Simulation summary

## a single Al adatom on Cu(111) under 1.5% of biaxial tension
DFT-PBEsol results
remark: the same calculation in r2SCAN+rVV10 missed its lab check on metal adatoms
ΔE_ads from the free atom (negative = exothermic): -3.424 eV

## Ti adatom on Ru(0001)
DFT-PBEsol results
remark: the same calculation in r2SCAN+rVV10 missed its lab check on metal adatoms
ΔE_ads from the free atom (negative = exothermic): -6.739 eV

## single W adatom on a pseudomorphic Mo monolayer on W(110)
r2SCAN+rVV10 results
remark: this method missed its lab check on metal adatoms; the added element's arrangement is assumed
ΔE_ads from the free atom (negative = exothermic): -6.464 eV